Simulation summary

Task: estimate the r²SCAN on HSE06 geometries result for the Nb–O complex (Nb(Zr)–O(i)) in monoclinic zirconia (charge -2, spin 1/2, about C1 symmetry, nucleus: Zr with 7 O at 2.05 to 2.38 Å, 3.42 Å from the atom with the most spin) (remark: hardly checked against measurements for such a metal; the isotropic part lacks core polarization; in a test radical the isotropic part was over 25% off the all-electron value).
Answer: Zr-91 spin-dipolar hyperfine constant A_dip (A∥ = A_iso + 2A_dip) 0.45 MHz